Calculations on RuFeCoGa [P4/nmm] with HSE06 (remark: doubtful: it includes the strain energy of another functional's geometry) yield a total-energy difference E − E(ordered F-43m) of -9.046 meV atom⁻¹.
Calculations on SbNO2F6 [Cmmm] with r²SCAN (remark: doubtful) yield a reciprocal of the direction-averaged inverse hole effective mass of 4.443 m_0.
With r²SCAN, we obtain for La2CrAlO6 [P4/mmm] (remark: not the ground state) an average volume per atom of 11.3 Å^3/atom.
With MEAM (force field), we obtain for NiCu9 [Cm] a G_Hill of 54.04 GPa, a Hill Young's modulus E_H of 144.3 GPa, a Poisson's ratio (Voigt–Reuss–Hill average) of 0.335, an aggregate compressional wave velocity V_P of 4.938 km s⁻¹, a transverse acoustic velocity v_T in polycrystalline form of 2.459 km s⁻¹ and a Debye temperature Θ_D from the average sound velocity of 361.7 K.
Calculations on Sc3IrRhPb [P4mm] with PBEsol yield a mean density of states in a window of roughly ±0.4 eV centred on E_F of 0.554 states/eV per atom and an energy difference ΔE with respect to the I4/mmm arrangement having 100% dissimilar-atom pairs of 5.416 meV atom⁻¹.
When Cu2ZnGeSe4 (phase not stated) is measured, the band gap is 1.6 eV (direct). Calculations on wurtzite-stannite CZGSe with evGW0@r²SCAN yield a theoretical band gap of 0.69 eV.
With MACE-MPA-0 (machine-learned potential), we obtain for PtAu2Ag4 [Cmmm] an average volume per atom of 17.9 Å^3/atom.
With r²SCAN, we obtain for TaCoAgAl [F-43m] an average volume per atom of 14.8 Å^3/atom.
Calculations on GaSiGe2C3N [Pm] with PET-MAD-S 1.6+D3(BJ) (machine-learned potential) yield an average volume per atom of 11.3 Å^3/atom.
With MACE-MPA-0 (machine-learned potential), we obtain for Pd2Zn3 [P-3m1] an elastic stiffness constant C44 of 12.85 GPa, a Poisson's ratio (Voigt–Reuss–Hill average) of 0.396, an aggregate compressional wave velocity V_P of 3.825 km s⁻¹, a transverse acoustic velocity v_T in polycrystalline form of 1.590 km s⁻¹ and a Debye temperature Θ_D from the average sound velocity of 210.1 K.
With SevenNet-l3i5 (machine-learned potential), we obtain for ThTeF2 [Pmmn] (remark: doubtful: it relaxed to a cell whose proportions differ from the given one's by over 8%) a bulk modulus K of 92 GPa.
Calculations on MoAl8 [I4/mmm] with LDA+SOC yield an average volume per atom of 15.3 Å^3/atom.
With HSE06, we obtain for LiMnSbO [Pmma] (in the unit cell of LiMnAsO) a net spin moment of 0.00 Bohr magnetons per atom.
With MACE-MPA-0 (machine-learned potential), we obtain for Ti5Au7 [C2/m] a ΔH_f of -0.35 eV atom⁻¹.
With MS-PBEl, we obtain for BaTi2InO6 [Cm] (remark: doubtful: it includes the strain energy of another functional's geometry) a ΔH_f of -2.54 eV atom⁻¹.
With rev-vdW-DF2, we obtain for Ga2B3N4As [Imm2] an average volume per atom of 10.4 Å^3/atom.
Calculations on C12H10Cl2ZnN2O4 [P-1] (in the unit cell of C12H10Cl2HgN2O4) with DD-r²SCANH yield a theoretical min. direct gap of 5.806 eV.
With HSE06, we obtain for Y2Zn2Cu [C2/m] a ΔH_f of -0.33 eV atom⁻¹.
Calculations on RbMnVF6 [P312] with EV93 yield a net spin moment of 0.78 Bohr magnetons per atom.
With rev-vdW-DF2, we obtain for TaWS2Te2 [P3m1] (-3.6% (0001) biaxial strain, out-of-plane dimension fixed) (remark: doubtful: the average over energy may be far from the value at the Fermi level itself, and can even change the other way) a mean density of states in a window of roughly ±0.4 eV centred on E_F of 0.491 states/eV per atom.
With r²SCAN, we obtain for Cr4Al11 [P-1] a unit cell dimension a of 5.060 Å, a length of lattice vector b of 5.107 Å, a cell length c of 8.922 Å, a density ρ of 3.842 g/cm^3, a ⟨d_NN⟩ of 2.504 Å and a d_min(Cr–first shell) of 2.450 Å.
With r²SCAN, we obtain for Ca2ScAgS4 [P2/m] (uniaxial ε_[100] = +2.4%, ε_⊥ = 0) a reciprocal of the direction-averaged inverse hole effective mass of 0.613 m_0, a strain energy of 4.355 meV atom⁻¹ and a longitudinal stress in uniaxial tension (+) or compression (−) of 2.841 GPa.
Calculations on PtCoNi4 [Pmmm] with r²SCAN yield an average volume per atom of 11.5 Å^3/atom.
With HISS, we obtain for C12H14Cl2N2O8 [P-1] (at 3 GPa) a theoretical min. direct gap of 5.203 eV.